Relaxed structures from a DFT study of CCCHC(C)O adsorbed on Rh(100)

They can include metastable forms and reference structures, such as a clean host or a free molecule. Learned potentials proposed many of the starting structures, and made any amorphous part.

A slab (C5HORh80), relaxed in rev-vdW-DF2 with the first 48 atoms held:
87
Lattice="10.7803 0 0 0 10.7803 0 0 0 25" pbc="T T F"
Rh 0 0 6
Rh 2.695 0 6
Rh 5.39 0 6
Rh 8.085 0 6
Rh 0 2.695 6
Rh 2.695 2.695 6
Rh 5.39 2.695 6
Rh 8.085 2.695 6
Rh 0 5.39 6
Rh 2.695 5.39 6
Rh 5.39 5.39 6
Rh 8.085 5.39 6
Rh 0 8.085 6
Rh 2.695 8.085 6
Rh 5.39 8.085 6
Rh 8.085 8.085 6
Rh 1.347 1.347 7.906
Rh 4.043 1.347 7.906
Rh 6.738 1.347 7.906
Rh 9.433 1.347 7.906
Rh 1.347 4.043 7.906
Rh 4.043 4.043 7.906
Rh 6.738 4.043 7.906
Rh 9.433 4.043 7.906
Rh 1.347 6.738 7.906
Rh 4.043 6.738 7.906
Rh 6.738 6.738 7.906
Rh 9.433 6.738 7.906
Rh 1.347 9.433 7.906
Rh 4.043 9.433 7.906
Rh 6.738 9.433 7.906
Rh 9.433 9.433 7.906
Rh 0 0 9.811
Rh 2.695 0 9.811
Rh 5.39 0 9.811
Rh 8.085 0 9.811
Rh 0 2.695 9.811
Rh 2.695 2.695 9.811
Rh 5.39 2.695 9.811
Rh 8.085 2.695 9.811
Rh 0 5.39 9.811
Rh 2.695 5.39 9.811
Rh 5.39 5.39 9.811
Rh 8.085 5.39 9.811
Rh 0 8.085 9.811
Rh 2.695 8.085 9.811
Rh 5.39 8.085 9.811
Rh 8.085 8.085 9.811
Rh 1.356 1.339 11.741
Rh 9.436 1.349 11.739
Rh 4.044 1.352 11.744
Rh 6.741 1.359 11.739
Rh 1.346 4.039 11.739
Rh 4.042 4.035 11.739
Rh 6.74 4.043 11.743
Rh 9.431 4.044 11.729
Rh 1.336 6.735 11.739
Rh 4.02 6.717 11.704
Rh 6.744 6.731 11.691
Rh 9.431 6.735 11.743
Rh 1.343 9.431 11.744
Rh 4.028 9.447 11.68
Rh 9.439 9.433 11.739
Rh 6.758 9.455 11.705
Rh 2.696 5.387 13.549
Rh 5.406 8.069 13.534
Rh 8.088 10.779 13.549
Rh 10.778 0.002 13.559
Rh 2.693 2.696 13.559
Rh 5.393 2.702 13.557
Rh 8.09 2.703 13.558
Rh 10.779 2.696 13.555
Rh 5.405 5.421 13.616
Rh 10.772 5.385 13.558
Rh 2.711 8.091 13.608
Rh 8.053 8.069 13.618
Rh 10.773 8.082 13.557
Rh 5.383 10.764 13.609
Rh 8.052 5.423 13.65
Rh 2.714 10.761 13.656
C 6.696 6.776 14.594
C 4.032 9.442 14.612
C 4.82 8.649 15.417
C 6.471 6.992 16.103
C 5.447 8.017 16.433
O 7.102 6.356 16.935
H 5.244 8.217 17.488

A slab (C5HORh80), relaxed in rev-vdW-DF2 with the first 48 atoms held:
87
Lattice="10.7803 0 0 0 10.7803 0 0 0 25" pbc="T T F"
Rh 0 0 6
Rh 2.695 0 6
Rh 5.39 0 6
Rh 8.085 0 6
Rh 0 2.695 6
Rh 2.695 2.695 6
Rh 5.39 2.695 6
Rh 8.085 2.695 6
Rh 0 5.39 6
Rh 2.695 5.39 6
Rh 5.39 5.39 6
Rh 8.085 5.39 6
Rh 0 8.085 6
Rh 2.695 8.085 6
Rh 5.39 8.085 6
Rh 8.085 8.085 6
Rh 1.347 1.347 7.906
Rh 4.043 1.347 7.906
Rh 6.738 1.347 7.906
Rh 9.433 1.347 7.906
Rh 1.347 4.043 7.906
Rh 4.043 4.043 7.906
Rh 6.738 4.043 7.906
Rh 9.433 4.043 7.906
Rh 1.347 6.738 7.906
Rh 4.043 6.738 7.906
Rh 6.738 6.738 7.906
Rh 9.433 6.738 7.906
Rh 1.347 9.433 7.906
Rh 4.043 9.433 7.906
Rh 6.738 9.433 7.906
Rh 9.433 9.433 7.906
Rh 0 0 9.811
Rh 2.695 0 9.811
Rh 5.39 0 9.811
Rh 8.085 0 9.811
Rh 0 2.695 9.811
Rh 2.695 2.695 9.811
Rh 5.39 2.695 9.811
Rh 8.085 2.695 9.811
Rh 0 5.39 9.811
Rh 2.695 5.39 9.811
Rh 5.39 5.39 9.811
Rh 8.085 5.39 9.811
Rh 0 8.085 9.811
Rh 2.695 8.085 9.811
Rh 5.39 8.085 9.811
Rh 8.085 8.085 9.811
Rh 1.353 1.35 11.723
Rh 6.746 1.343 11.741
Rh 9.441 1.334 11.712
Rh 4.058 1.367 11.749
Rh 1.342 4.047 11.732
Rh 4.027 4.043 11.732
Rh 6.728 4.032 11.719
Rh 9.436 4.04 11.718
Rh 1.335 6.743 11.733
Rh 4.035 6.747 11.723
Rh 6.732 6.742 11.702
Rh 9.421 6.739 11.728
Rh 1.345 9.433 11.727
Rh 4.043 9.448 11.726
Rh 6.74 9.438 11.737
Rh 9.432 9.432 11.724
Rh 0.012 2.684 13.544
Rh 2.652 5.407 13.537
Rh 10.756 5.393 13.546
Rh 2.69 8.101 13.548
Rh 0.001 10.776 13.549
Rh 2.693 0.003 13.553
Rh 5.386 0.015 13.556
Rh 8.164 2.639 13.624
Rh 2.68 2.695 13.556
Rh 5.392 8.119 13.611
Rh 8.062 8.061 13.645
Rh 10.764 8.089 13.551
Rh 8.102 10.76 13.552
Rh 5.352 2.69 13.721
Rh 8.063 5.395 13.711
Rh 5.282 5.483 13.673
C 7.096 3.871 14.618
C 6.742 6.798 14.588
C 5.854 4.074 15.186
C 5.34 5.229 15.827
C 6.261 6.449 15.986
H 4.426 5.211 16.425
O 6.406 7.083 17.006

A slab (C5HORh80), relaxed in rev-vdW-DF2 with the first 48 atoms held:
87
Lattice="10.7803 0 0 0 10.7803 0 0 0 25" pbc="T T F"
Rh 0 0 6
Rh 2.695 0 6
Rh 5.39 0 6
Rh 8.085 0 6
Rh 0 2.695 6
Rh 2.695 2.695 6
Rh 5.39 2.695 6
Rh 8.085 2.695 6
Rh 0 5.39 6
Rh 2.695 5.39 6
Rh 5.39 5.39 6
Rh 8.085 5.39 6
Rh 0 8.085 6
Rh 2.695 8.085 6
Rh 5.39 8.085 6
Rh 8.085 8.085 6
Rh 1.347 1.347 7.906
Rh 4.043 1.347 7.906
Rh 6.738 1.347 7.906
Rh 9.433 1.347 7.906
Rh 1.347 4.043 7.906
Rh 4.043 4.043 7.906
Rh 6.738 4.043 7.906
Rh 9.433 4.043 7.906
Rh 1.347 6.738 7.906
Rh 4.043 6.738 7.906
Rh 6.738 6.738 7.906
Rh 9.433 6.738 7.906
Rh 1.347 9.433 7.906
Rh 4.043 9.433 7.906
Rh 6.738 9.433 7.906
Rh 9.433 9.433 7.906
Rh 0 0 9.811
Rh 2.695 0 9.811
Rh 5.39 0 9.811
Rh 8.085 0 9.811
Rh 0 2.695 9.811
Rh 2.695 2.695 9.811
Rh 5.39 2.695 9.811
Rh 8.085 2.695 9.811
Rh 0 5.39 9.811
Rh 2.695 5.39 9.811
Rh 5.39 5.39 9.811
Rh 8.085 5.39 9.811
Rh 0 8.085 9.811
Rh 2.695 8.085 9.811
Rh 5.39 8.085 9.811
Rh 8.085 8.085 9.811
Rh 4.03 1.349 11.714
Rh 6.753 1.335 11.707
Rh 1.344 1.352 11.741
Rh 1.336 4.043 11.716
Rh 4.033 4.047 11.711
Rh 6.734 4.033 11.721
Rh 9.43 4.031 11.725
Rh 1.351 6.739 11.72
Rh 4.04 6.732 11.723
Rh 6.745 6.725 11.725
Rh 9.437 6.729 11.72
Rh 1.369 9.447 11.744
Rh 4.048 9.422 11.731
Rh 6.757 9.42 11.727
Rh 9.438 9.442 11.743
Rh 9.432 1.335 11.758
Rh 2.682 5.399 13.545
Rh 5.389 5.388 13.541
Rh 8.09 5.37 13.545
Rh 10.777 5.384 13.547
Rh 5.401 8.044 13.527
Rh 8.104 8.05 13.545
Rh 10.76 2.709 13.557
Rh 2.641 2.755 13.638
Rh 0.013 8.071 13.551
Rh 2.697 8.069 13.554
Rh 5.449 10.69 13.612
Rh 0.043 10.772 13.564
Rh 5.36 2.744 13.73
Rh 8.055 2.667 13.661
Rh 2.684 10.739 13.735
Rh 8.193 10.707 13.723
C 6.697 1.604 14.621
C 3.908 1.705 14.656
C 4.085 0.453 15.203
C 6.587 0.455 15.526
C 5.259 10.627 15.761
O 7.687 10.602 15.813
H 5.225 9.682 16.307

A slab (C5HORh80), relaxed in rev-vdW-DF2 with the first 48 atoms held:
87
Lattice="10.7803 0 0 0 10.7803 0 0 0 25" pbc="T T F"
Rh 0 0 6
Rh 2.695 0 6
Rh 5.39 0 6
Rh 8.085 0 6
Rh 0 2.695 6
Rh 2.695 2.695 6
Rh 5.39 2.695 6
Rh 8.085 2.695 6
Rh 0 5.39 6
Rh 2.695 5.39 6
Rh 5.39 5.39 6
Rh 8.085 5.39 6
Rh 0 8.085 6
Rh 2.695 8.085 6
Rh 5.39 8.085 6
Rh 8.085 8.085 6
Rh 1.347 1.347 7.906
Rh 4.043 1.347 7.906
Rh 6.738 1.347 7.906
Rh 9.433 1.347 7.906
Rh 1.347 4.043 7.906
Rh 4.043 4.043 7.906
Rh 6.738 4.043 7.906
Rh 9.433 4.043 7.906
Rh 1.347 6.738 7.906
Rh 4.043 6.738 7.906
Rh 6.738 6.738 7.906
Rh 9.433 6.738 7.906
Rh 1.347 9.433 7.906
Rh 4.043 9.433 7.906
Rh 6.738 9.433 7.906
Rh 9.433 9.433 7.906
Rh 0 0 9.811
Rh 2.695 0 9.811
Rh 5.39 0 9.811
Rh 8.085 0 9.811
Rh 0 2.695 9.811
Rh 2.695 2.695 9.811
Rh 5.39 2.695 9.811
Rh 8.085 2.695 9.811
Rh 0 5.39 9.811
Rh 2.695 5.39 9.811
Rh 5.39 5.39 9.811
Rh 8.085 5.39 9.811
Rh 0 8.085 9.811
Rh 2.695 8.085 9.811
Rh 5.39 8.085 9.811
Rh 8.085 8.085 9.811
Rh 4.04 1.343 11.719
Rh 9.424 1.349 11.723
Rh 6.747 1.355 11.708
Rh 1.351 4.02 11.748
Rh 4.044 4.031 11.734
Rh 6.757 4.064 11.693
Rh 9.431 4.052 11.703
Rh 1.352 6.721 11.742
Rh 4.037 6.728 11.742
Rh 6.732 6.743 11.72
Rh 9.436 6.737 11.72
Rh 1.343 9.429 11.749
Rh 4.024 9.435 11.75
Rh 6.733 9.429 11.711
Rh 9.421 9.421 11.705
Rh 1.354 1.34 11.753
Rh 8.08 2.72 13.535
Rh 5.405 5.391 13.544
Rh 8.086 5.397 13.543
Rh 10.771 5.392 13.549
Rh 5.399 8.091 13.548
Rh 8.079 8.086 13.544
Rh 8.064 10.763 13.531
Rh 5.399 0.027 13.606
Rh 5.464 2.753 13.609
Rh 2.701 5.34 13.56
Rh 2.689 8.029 13.557
Rh 10.761 8.075 13.55
Rh 10.714 10.739 13.644
Rh 10.729 2.761 13.651
Rh 2.779 2.591 13.801
Rh 2.724 10.617 13.793
C 4.382 1.501 14.613
C 0.633 1.375 14.759
C 1.941 1.254 15.17
C 2.753 0.434 15.974
C 4.165 0.885 15.975
H 2.364 10.542 16.743
O 5.004 0.726 16.843

A slab (C5HORh80), relaxed in rev-vdW-DF2 with the first 48 atoms held:
87
Lattice="10.7803 0 0 0 10.7803 0 0 0 25" pbc="T T F"
Rh 0 0 6
Rh 2.695 0 6
Rh 5.39 0 6
Rh 8.085 0 6
Rh 0 2.695 6
Rh 2.695 2.695 6
Rh 5.39 2.695 6
Rh 8.085 2.695 6
Rh 0 5.39 6
Rh 2.695 5.39 6
Rh 5.39 5.39 6
Rh 8.085 5.39 6
Rh 0 8.085 6
Rh 2.695 8.085 6
Rh 5.39 8.085 6
Rh 8.085 8.085 6
Rh 1.347 1.347 7.906
Rh 4.043 1.347 7.906
Rh 6.738 1.347 7.906
Rh 9.433 1.347 7.906
Rh 1.347 4.043 7.906
Rh 4.043 4.043 7.906
Rh 6.738 4.043 7.906
Rh 9.433 4.043 7.906
Rh 1.347 6.738 7.906
Rh 4.043 6.738 7.906
Rh 6.738 6.738 7.906
Rh 9.433 6.738 7.906
Rh 1.347 9.433 7.906
Rh 4.043 9.433 7.906
Rh 6.738 9.433 7.906
Rh 9.433 9.433 7.906
Rh 0 0 9.811
Rh 2.695 0 9.811
Rh 5.39 0 9.811
Rh 8.085 0 9.811
Rh 0 2.695 9.811
Rh 2.695 2.695 9.811
Rh 5.39 2.695 9.811
Rh 8.085 2.695 9.811
Rh 0 5.39 9.811
Rh 2.695 5.39 9.811
Rh 5.39 5.39 9.811
Rh 8.085 5.39 9.811
Rh 0 8.085 9.811
Rh 2.695 8.085 9.811
Rh 5.39 8.085 9.811
Rh 8.085 8.085 9.811
Rh 1.349 1.325 11.733
Rh 4.037 1.344 11.717
Rh 9.437 1.337 11.731
Rh 6.738 1.354 11.713
Rh 1.356 4.037 11.736
Rh 4.059 4.03 11.702
Rh 6.758 4.054 11.735
Rh 1.342 6.737 11.743
Rh 4.053 6.738 11.721
Rh 6.731 6.74 11.725
Rh 9.424 6.722 11.742
Rh 1.344 9.405 11.749
Rh 4.038 9.439 11.705
Rh 9.435 9.421 11.729
Rh 6.715 9.451 11.689
Rh 9.442 4.041 11.754
Rh 5.384 0.008 13.543
Rh 8.066 0.011 13.537
Rh 0.011 2.63 13.546
Rh 2.713 2.684 13.548
Rh 5.389 2.69 13.544
Rh 8.078 2.676 13.545
Rh 5.394 5.377 13.534
Rh 5.382 8.114 13.537
Rh 2.703 0 13.551
Rh 2.765 5.359 13.644
Rh 7.981 8.177 13.609
Rh 10.775 10.74 13.558
Rh 0.041 5.22 13.705
Rh 8.046 5.368 13.713
Rh 2.739 8.138 13.663
Rh 10.703 8.022 13.838
C 9.127 7.156 14.683
C 2.02 6.755 14.779
C 0.709 6.626 15.175
C 9.242 6.009 15.59
C 10.641 5.702 15.848
O 8.202 5.321 15.899
H 0.193 4.96 16.576
